Calculated properties

| compound | space group | method | shear modulus [GPa] | Young modulus [GPa] |
|---|---|---|---|---|
| Sr2V5O9 | P4/mmm | GGA-PBEsol | 131 | 325 |
| L12 Pt3In | - | r²SCAN | 67 | 183 |